CCSD(T)//ωB97X-D3(BJ) gives gaseous AlH2(NHtBu) (name: (tert-butylamido)dihydridoaluminium) (remark: not checked against measurements; the ion is at best metastable) an EA_ad of -0.08 eV and an anion vertical electron detachment energy (VEDE) of 0.60 eV.